According to revPBE, L12 Fe₃Pt has a density of states N(E) averaged over approximately E_F ± 0.2 eV of 1.123 states/eV per atom, a mean magnitude of the group velocity on the Fermi surface of 3.036 10⁵ m/s, a near-E_F spin polarization of -69.01 %, a C11 of 166.0 GPa, a C12 of 166.2 GPa and a C44 of 45.22 GPa. At the DFT (PBE) level, Pt₂Se₆Ti (space group P-3m1, no. 164) shows a density of states N(E) averaged over approximately E_F ± 0.2 eV of 0.263 states/eV per atom. At the DFT (PBEsol) level, CoGeNiSi (space group Pmm2, no. 25) shows a density of states N(E) averaged over approximately E_F ± 0.2 eV of 0.514 states/eV per atom and a mean magnitude of the group velocity on the Fermi surface of 3.185 10⁵ m/s. According to WC, CsCl-type RuV (+2% biaxial strain in the (001) plane, other dimensions held) has a density of states N(E) averaged over approximately E_F ± 0.2 eV of 1.598 states/eV per atom and a mean magnitude of the group velocity on the Fermi surface of 3.002 10⁵ m/s. At the optB86b-vdW level, Cu₄KSe₃ (space group P4/mmm, no. 123) (+2.4% uniaxial strain along [100], other dimensions held) shows a density of states N(E) averaged over approximately E_F ± 0.2 eV of 0.435 states/eV per atom. At the DFT (PBEsol) level, AgAuCu (space group I4mm, no. 107) (at 16 GPa) shows a density of states N(E) averaged over approximately E_F ± 0.2 eV of 0.280 states/eV per atom and a mean magnitude of the group velocity on the Fermi surface of 10.71 10⁵ m/s. According to DFT (PBEsol), dihafnium nitride (space group P4₂/mnm, no. 136) has a density of states N(E) averaged over approximately E_F ± 0.2 eV of 0.414 states/eV per atom. At the DFT-LDA level, BiClHgZn (space group P3m1, no. 156) shows a density of states N(E) averaged over approximately E_F ± 0.2 eV of 0.217 states/eV per atom and a mean magnitude of the group velocity on the Fermi surface of 4.965 10⁵ m/s. At the DFT (PBE) level, CuAl2-type NiTa₂ (space group I4/mcm, no. 140) shows a density of states N(E) averaged over approximately E_F ± 0.2 eV of 1.000 states/eV per atom. According to DFT (r2SCAN), cubic SRO has a density of states N(E) averaged over approximately E_F ± 0.2 eV of 0.239 states/eV per atom and a near-E_F spin polarization of -60.64 %. According to DFT (PBE), BaSrCr2O6 (space group Fm-3m) (on the lattice of BaSrMo2O6) has a density of states N(E) averaged over approximately E_F ± 0.2 eV of 0.780 states/eV per atom, a near-E_F spin polarization of 100 % and a max. atomic spin moment m_s of 1.915 μ_B. According to r2SCAN+rVV10, CoGe₄NiPd₂ (space group Pm, no. 6) (-0.5% biaxial strain in the (001) plane) has a density of states N(E) averaged over approximately E_F ± 0.2 eV of 0.308 states/eV per atom.